At the r²SCAN ΔSCF on r²SCAN+rVV10 geometries level, a C atom (in C9H23Al2O2; bonded to 3 H and Al; one of 3 alike) of the adsorbed product of the step O-SiMe3* + [AlMe2(OiPr)]2 → O-Al2Me3(OiPr)2* + SiMe4 (earlier: SiMe3(NMe2) binds at O-H and loses NMe2 as HNMe2) on (101)-oriented α-cristobalite SiO₂ with a single-silanol surface concentration of 4.9 × 10¹⁴ cm⁻² (adsorbed at an areal density of 0.61/nm²) (remark: its lab check passed, but had no case like this; the product may have lower forms) shows a BE(C 1s) relative to E_vac of the surface prior to adsorption (single-line experimental calibration) of 288.94 eV.

According to r²SCAN ΔSCF on r²SCAN+rVV10 geometries, a C atom (bonded to 3 H and N; one of 6 alike) of intact adsorbed ZrCp(NMe2)3 on adsorbate-free Ru (0001) facet (adsorbed at an areal density of 0.99/nm²) (remark: its lab check passed, but had no case like this) has a C 1s core-electron binding energy (CEBE) from E_F on a scale anchored to one measured line of 285.59 eV.

According to PBEsol ΔSCF on r²SCAN+rVV10 geometries, a C atom (bonded to H and 3 F) of intact adsorbed CHF3 on amorphous Al2O3 with 7.2 F per nm² (coverage 0.90 per nm²) (remark: its lab check passed, but had no case like this; one small patch, and a learned potential made the glass; the surface is metastable, as it has a lower form; less sure, as electrons probably drifted into a level that the hole pulls down) has a BE(C 1s) relative to E_vac of the surface prior to adsorption (single-line experimental calibration) of 298.98 eV.

At the HSE06 ΔSCF on r²SCAN+rVV10 geometries level, a C atom (in CH3; bonded to 3 H, and to Si of the surface) of reacted AlMe3 (split into C2H6Al (on Si) and CH3 (on Si)) on bare (100)-oriented silicon surface with asymmetric dimers in a primitive (2×2) pattern (adsorbed at an areal density of 0.85/nm²) (remark: its lab check passed, but had no case like this; other products may be lower) shows a BE(C 1s) relative to E_vac of the surface prior to adsorption (single-line experimental calibration) of 288.91 eV.

At the PBEsol ΔSCF on r²SCAN+rVV10 geometries level, a C atom (bonded to H, O and C, and to 2 Mo of the surface) of intact adsorbed butanal on Mo(110)-(2×1) with 0.5 ML of O in threefold hollow sites (adsorbed at an areal density of 0.89/nm²) (remark: its lab check passed, but had no case like this) shows a C 1s core-electron binding energy (CEBE) from E_F on a scale anchored to one measured line of 285.05 eV.

At the HSE06 ΔSCF on r²SCAN+rVV10 geometries level, a C atom (bonded to 3 H and C; one of 6 alike) of intact adsorbed SiH2(NHtBu)2 on surface-hydroxylated m-HfO₂(1̄11) (2.3 OH_t and 2.3 OH_br per nm²) (adsorbed at an areal density of 0.76/nm²) (remark: its lab check passed, but had no case like this) shows a BE(C 1s) relative to E_vac of the surface prior to adsorption (single-line experimental calibration) of 289.42 eV.

According to RPBE ΔSCF on r²SCAN+rVV10 geometries, a C atom (in CO; bonded to O, and to Ir of the surface; one of 2 alike) of reacted Mo(CO)6 (split into C4MoO4 (on Ir) and 2 × CO (on Ir)) on adsorbate-free Ir (111) facet (adsorbed at an areal density of 0.98/nm²) (remark: its lab check passed, but had no case like this; other products may be lower) has a C 1s core-electron binding energy (CEBE) from E_F on a scale anchored to one measured line of 285.93 eV.